{"compound": "decomposition of surface-bound SiF(CH₃)₃ to surface-bound Si(CH₃)₃ and fluorine adatom on Ir(111)", "method": "RPBE//rev-vdW-DF2", "remark": "not checked against measurements", "reaction energy (each species adsorbed separately) [eV]": 1.05}
{"compound": "a-In–Ga–Zn–O with cation ratio In:Ga:Zn = 1:1:2", "system": "Zn atom (bonded to 4 O; 3.22 Å from the defect) at interstitial H (charge +1; as a hydroxyl; nearest metals Ga at 2.4 Å, Zn at 2.5 Å, Zn at 2.6 Å, Zn at 2.8 Å and Ga at 2.9 Å)", "method": "LAK on r2SCAN geometries", "remark": "such values missed their lab check; a learned potential made the glass; the sign means little, as η is near 1", "quadrupole coupling C_Q of ⁶⁷Zn [MHz]": -15.7}
{"compound": "Nb substituting for Ta at a (112̄0)-oriented 180° domain wall in R3c LiTaO₃", "system": "wall of Y type, charge 0, defect at (0.5, 0.5, 0.5) in the non-polar parent phase's rhombohedral cell, coverage of one defect per 81 Å² of wall", "method": "r2SCAN+rVV10", "remark": "not checked against measurements", "binding energy to the wall (positive if they attract) [eV]": -0.006, "size of its energy difference between the two domains [eV]": 0.000}
{"compound": "the gas-phase dissociative ionization e⁻ + Mo(MeCp)2 → Mo(MeCp) + MeCp⁺ + 2 e⁻", "method": "r2SCAN-D4//ωB97X-D3(BJ)", "remark": "not checked against measurements; a ground state's spin is unsure", "thermochemical threshold energy at 0 K [eV]": 12.99}
{"compound": "ferroelectric orthorhombic HfO₂", "system": "nitrogen diffusing interstitially, path: the lowest for long-range travel along one line, charge -3", "method": "GGA-PBEsol", "remark": "depends on the cell's size; a rival form or path lies close; not checked against measurements", "lowest principal value of the saddle's elastic dipole less the ground state's orientation average (positive if it expands the crystal) [eV]": -7.5, "middle principal value of the saddle's elastic dipole less the ground state's orientation average (positive if it expands the crystal) [eV]": -6.9, "highest principal value of the saddle's elastic dipole less the ground state's orientation average (positive if it expands the crystal) [eV]": 6.3}
{"compound": "gas-phase reaction Al(C2H5)2Cl → Al(C2H5)2 + Cl", "method": "ωB97M-V//PBE0-D3(BJ)", "remark": "not checked against measurements", "reaction enthalpy at 298 K [kJ/mol]": 522.1}
{"compound": "electron-induced dipolar dissociation of gaseous InCl(PH₃) into Cl⁻ and In(PH₃)⁺", "method": "r2SCAN-D4//ωB97X-D3(BJ)", "remark": "not checked against measurements", "thermochemical threshold energy at 0 K [eV]": 6.22}
{"compound": "gas-phase reaction SeCl2 → SeCl + Cl", "method": "r2SCAN-D4//PBE0-D3(BJ)", "bond dissociation enthalpy at 298 K [kJ/mol]": 247.5}
{"compound": "diamond-cubic Ge", "system": "substitutional tungsten impurity, neutral defect with 2 unpaired electrons, concentration 1 × 10²⁰ cm⁻³", "method": "r2SCAN + T-matrix and Boltzmann transport", "remark": "this method missed its lab check; leaves out scattering by the defect's spin or reorientation", "lattice thermal conductivity at 200 K [W/(m K)]": 50.6, "lattice thermal conductivity at 400 K [W/(m K)]": 28.7, "lattice thermal conductivity at 600 K [W/(m K)]": 20.2}
{"compound": "amorphous SiO2 with 4.1 OH per nm²", "system": "surface Si atom (bonded to 3 O, and to O of the adsorbate; 1.3 Å below the adsorbate-free surface's top heavy atom) beside reacted acetone (inserted into a surface Si-O bond), coverage 0.69 per nm²", "method": "HSE06 ΔSCF on r2SCAN+rVV10 geometries", "remark": "its lab check passed, but had no case like this; one small patch, and a learned potential made the glass; the surface is metastable, as it has a lower form; other products may be lower", "core-level Si 2p3/2 binding energy (from the vacuum level of the adsorbate-free surface, calibrated to one measured line) [eV]": 109.06, "core-level Si 2p3/2 binding-energy shift (relative to the substrate's own line) [eV]": 0.15}
{"compound": "Rh", "space_group": "Fm-3m", "system": "Cu migration by the vacancy mechanism, path: the lowest for long-range travel, on Rh's site, paired with a vacancy of Rh", "method": "RPBE", "remark": "a rival form or path lies close; the same calculation in PBEsol missed its lab check", "lowest principal value of the saddle's elastic dipole less the ground state's orientation average (positive if it expands the crystal) [eV]": -0.7, "middle principal value of the saddle's elastic dipole less the ground state's orientation average (positive if it expands the crystal) [eV]": 0.5, "highest principal value of the saddle's elastic dipole less the ground state's orientation average (positive if it expands the crystal) [eV]": 9.9}
{"compound": "zinc blende SiC", "system": "potassium-for-silicon substitution", "method": "r²SCAN", "distance from the K atom to its nearest neighbour, C (charge -1) [Å]": 2.28, "displacement of the K atom from the lattice site (charge -1) [Å]": 0.22}